Simulation summary

formula, system, method, remark, lowest eigenvalue of ε(0), second-largest eigenvalue of the total (electronic + ionic) dielectric tensor, largest principal static dielectric constant
perovskite BaTiO3 with 4 Bi for Ba and 4 Sc for Ti in 8 formula units, "one quasi-random cell, stress-free, space group Cc, pseudocubic axes a ≤ b ≤ c, single domain at 0 K and fixed strain", r2SCAN+rVV10 with PBEsol's Born charges and ε∞, "this method missed its lab check; the cell is polar, so this may be a frozen ferroelectric's response", 19.5, 45.5, 54.3